Simulation summary

## CaGe (Cmcm), (001) surface, 11.8 Å film
DFT (PBE) results
remark: doubtful
density of states within about 0.2 eV of the Fermi level: 0.235 states/eV per atom

## MgAl₂S₂Se₂ (I4₁md)
DFT (PBEsol) results
calculated widest gap near the Fermi level: 1.723 eV
calculated gap between filled and empty levels: 1.723 eV

## LiAg₂In₂ (R3̄m)
DFT-LDA results
density of states within about 0.4 eV of the Fermi level: 0.258 states/eV per atom

## ordered InAs₀.₇₅Sb₀.₂₅ (Cm), neutral interstitial H atom, 32-atom cell, μ_i = μ_i(pure element)
r2SCAN meta-GGA results
remark: doubtful
formation energy: 1.41 eV

## La₂Si₃N₄O₃ (P4̄2₁m)
DFT (PBE) results
volume: 13.3 Å³ per atom

## Ag₂NiSn (100) surface (Pmn2₁), 9.1 Å thick film
DFT (PBEsol) results
work function: 4.60 eV

## magnesium monoxide (MgO), (110)-oriented surface, 12.0 Å thick film
PBE0@PBE results
ionization potential: 6.38 eV
expt.: MgO (Fm-3m): ionisation energy 6.7 eV (MIES)

## Ca₃MnO₄ (010) surface (C2/m), 6.6 Å thick film
DFT (PBEsol) results
remark: doubtful
largest spin moment on one atom: 3.738 μB